Simulation summary

pristine tantalum (110) substrate, surface Ta atom (bonded to 10 Ta, and to N of the adsorbate; 0.3 Å above the adsorbate-free surface's top heavy atom) beside intact adsorbed SiMe3(NMe2), areal coverage of 0.81 per square nanometer / RPBE ΔSCF on r2SCAN+rVV10 geometries (remark: its lab check passed, but had no case like this) / Ta 4f7/2 core-level binding energy relative to E_F (calibrated against one experimental peak): 22.27 eV / E_B(Ta 4f7/2) − E_B(substrate Ta 4f7/2): 0.70 eV
wurtzite GaN, complex of Al substituting for Ga and a Ga vacancy (AlGa–VGa), charge -1, C1 symmetry, local vibrational mode: the 2nd highest of 5, in a phonon gap / HSE06 at r2SCAN's lattice (remark: its lab check passed, but had no case like this) / harmonic vibrational frequency: 458 cm⁻¹
gaseous V(vinyl)4⁻, triplet, anion of: tetravinylvanadium / ωB97X-D3(BJ) / Hirshfeld charge of the vanadium atom: 0.35 e / Hirshfeld charge on each vinyl ligand: -0.34 e / Hirshfeld N_α − N_β for the V atom: 1.83 / Hirshfeld spin population on each vinyl ligand: 0.04
glassy InGaZnO₄, Ga atom (neighbours O at 1.80, 1.82, 1.86 and 1.89 Å; nearest metal Zn at 2.90 Å; 3.65 Å from the defect) at interstitial H (charge +1; as a hydroxyl; nearest metals Ga at 2.6 Å, In at 2.7 Å, In at 2.7 Å, Ga at 3.0 Å and Zn at 3.4 Å) / LAK ΔSCF on r2SCAN geometries (remark: not checked against measurements; a learned potential made the glass; includes a lasting rearrangement of the glass; without the cell's charged background, about 0.2 eV higher per unit of positive charge) / Ga 2p BE shift vs. mean Ga BE of the defect-free film: -0.13 eV
the reaction H2O* → OH* + H* on Hf/N-terminated HfN(100) / harmonic transition-state theory on RPBE//rev-vdW-DF2 / base-10 logarithm of the forward reaction rate constant in s⁻¹ at 200 °C: 8.7 / base-10 logarithm of the forward reaction rate constant in s⁻¹ at 300 °C: 9.3 / base-10 logarithm of the forward reaction rate constant in s⁻¹ at 400 °C: 9.6 / log10 k_b (s⁻¹ per site, unit coverages) at 300 °C: -5.2 / log10 of the reactive sticking probability at 300 °C: -3.0
bare Co(0001), C atom (in CH3Zn; bonded to 3 H and Zn) of reacted ZnMe2 (split into CH3Zn (on Co) and CH3 (on Co)), coverage 1.19 per nm² / r2SCAN ΔSCF on r2SCAN+rVV10 geometries (remark: not checked against measurements; other products may be lower) / initial-state part of the C 1s shift (relative to C bonded to 3 H and Zn in gaseous ZnMe2, after adding the adsorbate-free surface's work function): 0.64 eV
monoclinic HfO2 (P21/c), Zr on Hf's site next to interstitial N, charge 0, spin 1/2, about C1 symmetry, nucleus: Zr with 7 O at 2.05 to 2.32 Å and 1 N at 2.73 Å, part of the defect, 2.73 Å from the atom with the most spin / HSE06 hybrid DFT (remark: this charge is never the stable one; the isotropic part is numerically unsure by about 3 MHz; the isotropic part lacks core polarization) / ⁹¹Zr isotropic hyperfine coupling constant: 6.63 MHz
the aqueous cleavage of the Si-N bond of Si(CH3)(OH)2-NHSiH3 (a cluster model of SiCN) by HF2⁻ with NH4⁺, 3 further explicit waters, etchant at 1 mol/L, its parts already together, associative path / PBE0-D3(BJ)/SMD//B3LYP-D4 (remark: this method missed its lab check; the change with temperature is unreliable; ωB97M-V's Si-N barriers are far below those from measured etch rates) / log10 of the per-bond transition state theory rate in s⁻¹ at 80 °C with 1 M preformed etchant complex: 2.2
amorphous SrTiO3, reaction Sr-O + H2 → Sr-H + H-O of one molecule with one Sr-O bond, at one 2.36 Å bond picked as typical, with the attacked Sr bonded to 8 O, and the leaving O to 1 Ti and 3 Sr at angles of 102°, 110° and 118° to the bond / PBE0-D3(BJ) on r2SCAN+rVV10 geometries (remark: the same calculation in r2SCAN+rVV10 missed its lab check on reaction energies; a learned potential made the glass; other bonds change too; the search is unsure in glasses with a metal; reducing the cations instead may be far more favourable; the attacked bond doesn't fully break) / E(product) − E(empty glass) − E(free molecule): 1.26 eV
the aqueous cleavage of the Si-C bond of Si(OSiH3)(OH)2-CH3 (a cluster model of a low-k organosilicate) by OH⁻ with N(CH3)4⁺, 3 further explicit waters, etchant at 1 mol/L, its parts already together, associative path / ωB97M-V/SMD//B3LYP-D4 (remark: this method missed its lab check; B3LYP-D4 and ωB97M-V disagree, so the saddle may be misplaced) / electronic part (gas phase) of the Gibbs activation barrier at 25 °C: 159.9 kJ mol⁻¹ / implicit solvation contribution to the free energy barrier at 25 °C: -21.9 kJ mol⁻¹ / zero-point correction to the Gibbs free energy barrier at 25 °C: -8.4 kJ mol⁻¹ / thermal enthalpy correction to ΔG‡ (excluding ZPE) at 25 °C: -0.8 kJ mol⁻¹ / entropy term (-TΔS) of the free energy barrier at 25 °C: 2.3 kJ mol⁻¹
polar orthorhombic (Pca21) HfO₂ with Sc on 3.12% of the cation sites and V on 3.12% of the cation sites, no applied stress, one SQS realization with cell contents Hf₃₀ScVO₆₄ / r2SCAN meta-GGA (remark: not checked against measurements) / unit-cell parameter a: 5.262 Å / lattice parameter b: 5.021 Å / unit-cell parameter c: 5.055 Å
clean, 2×1-reconstructed (001) face of silicon, band of the bend of SiH bonded to C and two Si (mixed with the C-Si stretch of SiH2 bonded to C and Si; skeletal bend at C bonded to four Si; the 2nd highest in wavenumber of 3 such; one mode per cell) at the reacting site after the step Si2H6(g) → Si2H5* + H* (at the two atoms of one dimer (bare Si and bare C)), simulation cell of 2.4 nm² / r2SCAN+rVV10 (remark: the product may have lower forms) / weight of the assigned motion in the band: 36 %
monoclinic Ga₂O₃, complex of Hf substituting for Ga and an O vacancy (HfGa–VO), mean bond lengths 2.00 Å to the 6 O neighbours of the Ga site and 1.87 Å to the 3 Ga neighbours of the O site, net magnetization 1 μB at charge +2 and 0 μB at charge +1, metastable configuration of charge +2 / HISS (remark: one charge is never the lowest (negative U); the pair isn't bound at some charges; such values missed their lab check) / ΔE_rel at q = +2, initial geometry q = +1: 1.47 eV / S (q = +2, from the q = +1 geometry): 54 / effective vibrational energy ħΩ of the charge +2 state along the +2/+1 configuration coordinate: 23 meV / ΔE_rel at q = +1, initial geometry q = +2: 1.63 eV / S (q = +1, from the q = +2 geometry): 50 / effective vibrational energy ħΩ of the charge +1 state along the +2/+1 configuration coordinate: 29 meV
substitutional Cu (Si site) at the (111) twin boundary of NiSi in the MnP structure, number of solute atoms per unit GB area = 0.88 nm⁻² / DFT (PBEsol) (remark: not checked against measurements; the solute's site lies off the boundary plane) / segregation energy at the most favourable site relative to the corresponding bulk NiSi site, negative if bound: -0.02 eV
reaction Ir(Me-amd)(CO)* → Ir(Me-amd)* + CO* on Si-terminated IrSi(011) (axes b < a < c) precovered with 15.3 Si per nm², 1.57 nm² cell, Me-amd: N,N'-dimethylacetamidinate / r2SCAN+rVV10//rev-vdW-DF2 (remark: the same calculation in rev-vdW-DF2 missed its lab check on clean surfaces' barriers; the surface itself rearranges; the layer rearranges into a higher form than its reference, and a lower one may exist; the layer is metastable) / reverse E_a relative to isolated adsorbed products: 1.32 eV
diffusion of tungsten along the Σ5 (310)[001] symmetrical tilt grain boundary in body-centered cubic molybdenum / r2SCAN meta-GGA (remark: this method missed its lab check) / relative stability of substitutional W (energy above the lowest-energy W state there): 0.00 eV / E(W_Mo + V_Mo pair) − E(most stable W state there): 2.00 eV / energy of the W interstitial/interstitialcy relative to the lowest-energy W configuration there: 2.15 eV
AlHI₂ on Al-terminated D0₂₃-ZrAl₃(110) / r2SCAN+rVV10//rev-vdW-DF2 (remark: the same calculation in rev-vdW-DF2 missed its lab check on binding energies) / harmonic Gibbs free energy of adsorption at 10 Pa and 200 °C: -1.38 eV / harmonic Gibbs free energy of adsorption at 10 Pa and 300 °C: -1.11 eV / harmonic Gibbs free energy of adsorption at 10 Pa and 400 °C: -0.84 eV
aqueous-phase Hf–O bond breaking by HF in the Hf(OH)₃-OTi(OH)₃ cluster modelling doped or mixed-composition HfO₂, 3 additional explicit waters, etchant concentration 1 mol L⁻¹, via initial coordination of the entering ligand to the metal, not the lowest route located / ωB97M-V/SMD//B3LYP-D4 (remark: this method missed its lab check; the metal has fewer neighbors than in many solids, so may react far more easily than its film; the metal may hold too few waters; ωB97M-V's barriers on metals are below measured ones; forms with a further bridge, which can be much lower, were left out) / ΔG‡ at 25 °C (maximum rise in G from the reactants or any prior minimum): 72.0 kJ mol⁻¹
diamond-cubic Ge, complex of Si on a lattice site and a H interstitial (Si_Ge–Hᵢ), most favourable atomic arrangement for each defect charge / DD-r2SCAN / algebraically smallest eigenvalue of P_ij, the elastic dipole tensor, in the +1 charge state with E_F at the valence-band edge (positive if the crystal expands): 2.8 eV / middle principal elastic dipole moment at charge +1, Fermi level at VBM (sign convention: positive expands the crystal): 2.8 eV / maximum eigenvalue of the elastic dipole tensor P_ij for q = +1 and E_F = E_VBM (positive = expansive): 7.3 eV
Ni₂Si (Pnma, No. 62), vanadium interstitial / RPBE on r2SCAN geometries (remark: not checked against measurements; it pushes an atom of Ni off its site) / E_sol(V) vs. bulk V: 3.07 eV
zircon (ZrSiO₄), Ag interstitial (Agᵢ) / r2SCAN with HSE06 band edges (remark: a lower state may be missing; the carriers may be the host's own; a further charge may be stable) / upper limit of the stable charge-state range: 3 e / lowest stable charge state: -1 e
CHCCCHC on the (100) surface of iridium / optB88-vdW//rev-vdW-DF2 (remark: the same calculation in rev-vdW-DF2 missed its lab check) / formation energy (reference species: CH₄(g), H₂(g)): 5.63 eV
interstitial H near the SiO₂ interfaces with the +c and −c polar faces of 4H-SiC (interface model 3), 1.2 Å past interface 1 into amorphous SiO₂ on the 4H-SiC(0001) Si face, bonds to 1 C when charged +1, to 1 Si when charged -1 / HISS (remark: one site in one model; the same calculation in HSE06 missed its lab check) / Hubbard U of the defect level, U_eff, with q = 0 as the middle charge state: 1.11 eV
h-BN-like GaN with 33.3% Lu substitution on the cation sublattice, layers constrained to be planar, in-plane lattice fixed to that of wurtzite (0001) at -2% biaxial strain, one Ga₃₂Lu₁₆N₄₈ special quasirandom structure / r2SCAN+rVV10 / effective coordination number around Ga: 3.1 / average bond length of Ga: 1.855 Å / effective coordination number around Lu: 4.1 / average bond length of Lu: 2.140 Å / effective coordination number around N: 2.9 / average bond length of N: 1.906 Å
Cu₂Al₃ (P-3m1, No. 164), unsupported nanowire of diameter 0.99 nm with its axis along [10-10], made, wire stoichiometry Al₂₂Cu₁₆, 38 atoms in the 1D unit cell, temperature 300 K, axial current flow / r2SCAN meta-GGA (remark: not checked against measurements; magnetic here, unlike the bulk, perhaps spuriously; another spin state competes) / ballistic Landauer conductance: 3.70 G₀ / ballistic Landauer conductance per cross-sectional area G/A: 0.369 ×10¹⁵ S/m² / (G_bal/A)/(G_bal/A)_bulk: 0.661 / σ/σ_bulk (same constant τ): 0.273 / ratio of majority-spin to total ballistic conductance: 56 %
cleavage of TaF₅* into TaF₄* + F* on an Al₃Ta(110) slab terminated by Al and pre-covered by 5.0 C₂H₅ per nm², A = 1.4 nm² / RPBE//rev-vdW-DF2 (remark: the layer rearranges into a higher form than its reference, and a lower one may exist) / E_TS − E(gas-phase reactant): 1.42 eV / change in transition-state energy from the clean surface, with both energies relative to the gas: 2.23 eV
indium zinc oxide (amorphous, 1 In per 2 Zn), O atom (bonded to 4 Zn; 3.46 Å from the defect) at an O vacancy with one H 2.4 Å away (charge -1; as H on metal; the missing O was bonded to 2 In and 2 Zn; the metals nearest to the vacant site are In at 1.8 Å, Zn at 2.2 Å, In at 2.4 Å, Zn at 2.4 Å and Zn at 3.5 Å) / r2SCAN meta-GGA (remark: not checked against measurements; a learned potential made the glass; it may ionize in a larger cell; metals trap two of the electrons, and in HSE06 such forms are almost never as stable as charge +1; without the cell's charged background, about 0.2 eV higher per unit of positive charge; with the core hole its sign may differ) / O 1s binding energy shift in the initial-state approximation, relative to the O mean in the pristine film: 0.24 eV / O 1s BE shift (initial state only, same atom, defective minus pristine): -0.10 eV
wurtzite ZnO(10-10) hydroxylated to 3.0 terminal and 3.0 bridging OH plus 3.0 adsorbed H₂O per nm², F atom (in F6Mo; bonded to Mo; one of 3 alike) of reacted MoF6 (turned into F6MoO (with O from the slab, on Zn)), areal coverage of 0.75 per square nanometer / HSE06 ΔSCF on r2SCAN+rVV10 geometries (remark: not checked against measurements; other products may be lower) / F 1s XPS chemical shift referenced to the F atom bonded to Mo in the free MoF₆ molecule: -3.93 eV
surface step MoCl₄* + Si* → MoCl₃* + SiCl* on the Si-terminated Mo₃Si(110) surface carrying 8.9 preadsorbed Si per nm², A = 1.35 nm² / harmonic transition-state theory on optB88-vdW//rev-vdW-DF2 (remark: the same calculation in rev-vdW-DF2 missed its lab check on clean surfaces' barriers; may be too fast, as any rise to the separated fragments isn't counted) / log10 of the forward rate coefficient in s⁻¹ per surface site at 200 °C, for unit coverages of the reactants: 7.3 / log10 of the forward rate coefficient in s⁻¹ per surface site at 300 °C, for unit coverages of the reactants: 8.3 / log10 of the forward rate coefficient in s⁻¹ per surface site at 400 °C, for unit coverages of the reactants: 9.0
β-Si3N4(0001) with 6.0 NH2 and 6.0 NH per nm², etch step (*N)2(*NH)Si(CH3) + HF(g) + H2O(g) → (*N)2SiF(CH3)···*NH2 + H2O(g) (HF adding across the Si-N back bond (to *NH), with H2O as the proton's relay), 1.50 nm² cell / transition-state theory on RPBE//r2SCAN+rVV10 (remark: r2SCAN+rVV10 missed its lab check on barriers; a proton is already shared or passed in the adsorbed state; the products lie above the transition state) / common logarithm of the rate coefficient in s⁻¹ for crossing the barrier from the adsorbed state at 25 °C: -16.5 / common logarithm of the rate coefficient in s⁻¹ for crossing the barrier from the adsorbed state at 250 °C: -4.4 / common logarithm of the rate coefficient in s⁻¹ for crossing the barrier from the adsorbed state at 600 °C: 2.0
α-cristobalite SiO₂(101) at a hydroxyl coverage of 4.9 nm⁻² (one OH per silanol Si), reaction O-AlMeCl* + H2 → O-AlHCl* + CH4 (co-reactant's ligand exchange; following O-H* + AlMe2Cl → O-AlMeCl* + CH4; the grafted Al is bonded to one O and one OH of the surface), simulation cell of area 1.63 nm² / transition-state theory on RPBE//r2SCAN+rVV10 (remark: r2SCAN+rVV10 missed its lab check on barriers) / decadic logarithm of the rate of passage over the barrier (s⁻¹ per empty site) starting from gas at 1 Torr and 100 °C: -24.2 / decadic logarithm of the rate of passage over the barrier (s⁻¹ per empty site) starting from gas at 1 Torr and 200 °C: -18.3 / decadic logarithm of the rate of passage over the barrier (s⁻¹ per empty site) starting from gas at 1 Torr and 300 °C: -14.6 / decadic logarithm of the rate of passage over the barrier (s⁻¹ per empty site) starting from gas at 1 Torr and 400 °C: -11.9
CoSi₂ (Fm-3m, No. 225), unsupported 1.13-nm-thick nanosheet with (110) faces, made, 6 atomic layers thick, top surface covered by an ordered chlorine overlayer at 5 atoms nm⁻², T = 300 K, current ∥ [001] / PBEsol on rescaled r2SCAN geometries (remark: not checked against measurements) / ballistic electrical conductance per unit width with a rigid -0.2 eV shift of the Fermi level: 5.37 G₀/nm / ballistic electrical conductance per unit width with a rigid -0.1 eV shift of the Fermi level: 5.43 G₀/nm / ballistic electrical conductance per unit width with a rigid +0.1 eV shift of the Fermi level: 4.85 G₀/nm / ballistic electrical conductance per unit width with a rigid +0.2 eV shift of the Fermi level: 5.44 G₀/nm